Computed values

1. rhombohedral Mg2CdZn2Te5 (R3m, no. 160): DD-RSH-CAM+SOC calculated bandgap energy 2.20 eV
2. Cs3Tl2InO6 (C2/m): r²SCAN Γ-point frequency of the computational cell's topmost phonon branch 440.2 cm⁻¹, ΔE_mix vs. R-3m CsTlO2 and R-3m CsInO2 0.264 meV/atom
3. rhombohedral VPbO2 (R-3m, no. 166), uniaxial strain ∥ [11-20]: +1%: HSE highest spin magnetic moment among all atomic sites 1.667 μ_B
4. V3Al (P4/mmm): r²SCAN density of states within about 0.4 eV of the Fermi energy 0.800 states/eV per atom